| formula | case | method | remark | common logarithm of the forward-reaction rate coefficient in s⁻¹ at 250 °C |
|---|---|---|---|---|
| amorphous Al<sub>2</sub>O<sub>3</sub> with 7.2 OH/nm² | reaction C2H2N3* + H* → triazole at a full inhibitor layer of 1,2,4-triazole (bound by triazole + OH* → C2H2N3* + H2O; 2.7 per nm²), lateral cell area: 1.11 nm² | transition-state theory on HSE06-D3(BJ)//r²SCAN+rVV10 | r2SCAN+rVV10 missed its lab check on layers' densities and losses; one patch of a glass that a learned potential made; the slab has a lower form; with estimated vibrations | -10.7 |
| amorphous TiO<sub>2</sub> with 4.1 OH/nm² | reaction C4H9S* → C4H8 + S* + H* at a full inhibitor layer of butanethiol (bound by BuSH + OH* → C4H9S* + H2O; 2.7 per nm²), lateral cell area: 1.46 nm² | transition-state theory on rev-vdW-DF2//r²SCAN+rVV10 | r2SCAN+rVV10 missed its lab check on layers' densities and losses; one patch of a glass that a learned potential made; with estimated vibrations | -5.4 |